Within r2SCAN+rVV10, SiH4 adsorbed on a free monolayer of WS2 (coverage 0.72 per nm², intact) is found to have an adsorption-induced deformation energy of the surface of 0.00 eV, an adsorbate deformation energy of 0.00 eV, an E_int between the deformed adsorbate and surface of -0.18 eV, a non-local van der Waals contribution to the adsorption energy of -0.13 eV, an adsorption-induced change in zero-point energy of 0.03 eV and a highest normal-mode wavenumber of the adsorbate in the harmonic approximation of 2231 1/cm.